Simulation summary

Calculations on AsTeCl [P3m1] (at 300 K) with r²SCAN+rVV10 yield a median group velocity of heat-carrying phonons along the direction of highest thermal conductivity of 1.6 km/s and a median relaxation time τ of the heat carriers in the direction of maximum thermal conductivity of 7.5 ps. Calculations on Ca2PdO4 [Pbam] (at a temperature of 600 K) with r²SCAN yield a median phonon group velocity (heat-carrying modes, minimum-κ direction) of 2.3 km/s and a median heat-carrier lifetime in the least thermally conductive direction of 2.8 ps. Calculations on BaMn2O4 [P2_1/m] (at a temperature of 600 K) with r²SCAN+U yield a median group velocity of heat-carrying phonons along the direction of highest thermal conductivity of 3.1 km/s and a median relaxation time τ of the heat carriers in the direction of maximum thermal conductivity of 0.79 ps. With r²SCAN+rVV10, we obtain for Pt2SnSe6 [C2/m] (at a temperature of 300 K) a median group velocity of heat-carrying phonons along the direction of highest thermal conductivity of 2.1 km/s and a median relaxation time τ of the heat carriers in the direction of maximum thermal conductivity of 32 ps. With r²SCAN+rVV10, we obtain for NiPt2Se6 [C2/m] (at a temperature of 600 K) a median group velocity of heat-carrying phonons along the direction of highest thermal conductivity of 2.1 km/s and a median relaxation time τ of the heat carriers in the direction of maximum thermal conductivity of 18 ps. With r²SCAN+rVV10, we obtain for InSiS3 [C2/m] (at a temperature of 300 K) a median group velocity of heat-carrying phonons along the direction of highest thermal conductivity of 2.3 km/s and a median relaxation time τ of the heat carriers in the direction of maximum thermal conductivity of 2.9 ps. With r²SCAN+U, we obtain for BaCrP2O7 [P-1] (at a temperature of 600 K) a median group velocity of heat-carrying phonons along the direction of highest thermal conductivity of 1.9 km/s and a median relaxation time τ of the heat carriers in the direction of maximum thermal conductivity of 0.99 ps. Calculations on RbV5S8 [Cm] (at a temperature of 300 K) with r²SCAN yield a median group velocity of heat-carrying phonons along the direction of highest thermal conductivity of 2.0 km/s and a median relaxation time τ of the heat carriers in the direction of maximum thermal conductivity of 8.5 ps. With r²SCAN, we obtain for Ca3BiO3Cl3 [Pnma] (at a temperature of 300 K) a median group velocity of heat-carrying phonons along the direction of highest thermal conductivity of 1.4 km/s and a median relaxation time τ of the heat carriers in the direction of maximum thermal conductivity of 1.3 ps. With r²SCAN+rVV10, we obtain for SnP2Se3S3 [R3] (at a temperature of 600 K) a median phonon group velocity (heat-carrying modes, minimum-κ direction) of 1.4 km/s and a median heat-carrier lifetime in the least thermally conductive direction of 16 ps. Calculations on BaTa2O6 [Pbam] (at 600 K) with r²SCAN yield a median phonon group velocity (heat-carrying modes, minimum-κ direction) of 1.7 km/s and a median heat-carrier lifetime in the least thermally conductive direction of 3.1 ps. Calculations on AgCuVO4 [I-4] (at a temperature of 300 K) with r²SCAN yield a median phonon group velocity (heat-carrying modes, minimum-κ direction) of 1.2 km/s and a median heat-carrier lifetime in the least thermally conductive direction of 9.5 ps.